SevenNet-0 (machine-learned potential) predicts that La2MnAuN (P4/mmm) has a shear modulus (Hill average) of 22.90 GPa, a Young's modulus (Hill average) of 61.67 GPa, an elastic constant C11 of 122.0 GPa, an elastic constant C12 of 47.37 GPa, an elastic constant C13 of 39.56 GPa and an elastic constant C33 of 106.8 GPa. PET-OMAD-S (machine-learned potential) gives Pb₃SSe₃Zn (Amm2) a shear modulus (Hill average) of 15.00 GPa, a Young's modulus (Hill average) of 39.71 GPa, a highest zone-centre vibration of the computed cell of 232.1 cm⁻¹, a Poisson's ratio (Hill average) of 0.324, a longitudinal speed of sound in a polycrystal of 2.795 km/s and a transverse speed of sound in a polycrystal of 1.427 km/s.